Computed values

r2SCAN+rVV10 gives D8m W5Si3 (100) on top of tetragonal BaNb7O9 (001) a work of separation of 1.55 J/m², a shortest distance across of 1.95 Å and a contact potential of 3.27 eV.
r2SCAN+rVV10 with HSE06 band edges gives Bi (0001) on MgF2 (110) (rutile structure) an electron barrier of 2.56 eV.